First-principles data

2H-MoS2 in P63/mmc, Ca on Mo's site by r2SCAN+rVV10 → Bader charge of the Ca atom (defect charge 0) 1.32 e
cuprite Cu2O, Ca on the Cu site by r2SCAN meta-GGA → Bader charge of the Ca atom (defect charge +1) 1.53 e